Compound	Case	Method	Length of the breaking O-H bond in the transition state [Å]	Transition-state imaginary-mode wavenumber with immobile slab atoms, sign dropped [cm-1]	net Bader charge of the adsorbate at the transition state [e]	Zero-point energy contribution to the forward activation barrier [eV]
CH₃OH* → CH₃O* + H* on Cp-precovered Ru(101̄5) (1.8 Cp/nm²)	1.69 nm² surface supercell	rev-vdW-DF2	1.36	1096	-0.35	-0.20